Simulation summary

With ωB97X-D3(BJ), we obtain for gaseous NbO(OH)(OiPr)2⁺ (doublet, cation of: hydroxodiisopropoxooxoniobium) a Hirshfeld atomic spin population of the lone oxygen atom on the central niobium of 0.03, a Hirshfeld spin population on the hydroxo ligand of 0.00, a lowest Hirshfeld spin population on one isopropoxo ligand of 0.02 and a highest Hirshfeld spin population on one isopropoxo ligand of 0.96.